DFT results

formula	space group	system	theory	N-Ta bond distance at the defect site [Å]
polar orthorhombic hafnium oxide	Pca21	pair made of N on the O site and Ta on the Hf site (N(O)–Ta(Hf)), charge 0, at a 4-fold site of O, C1 symmetry	PBEsol at r2SCAN's lattice	1.976
monoclinic zirconia	P21/c	pair made of N on the O site and Ta on the Zr site (N(O)–Ta(Zr)), charge -1, at a 4-fold site of O, C1 symmetry	PBEsol at r2SCAN's lattice	2.061